DFT results

With r2SCAN, we obtain for Cu2MgSiS4 [Pmn21] an average ħω_LO of 47 meV.
Calculations on LaMgB3O7 [Cmme] with r2SCAN yield an average ħω_LO of 69 meV.
With r²SCAN+rVV10 and r²SCAN, we obtain for La<sub>4</sub>N<sub>2</sub>Te<sub>3</sub> [Pnma, no. 62] an average ħω_LO of 31 meV.
Calculations on In<sub>4</sub>AsP<sub>3</sub> [P-43m, no. 215] with r²SCAN+rVV10 and r²SCAN yield an average ħω_LO of 39 meV.